Calculated properties

SnCdO$_{2}$ (I4mm, tetragonal) | PBE+D3(BJ) | relative energy taking the Cm atomic ordering with 100% unlike-species pairs as zero: 10.65 meV per atom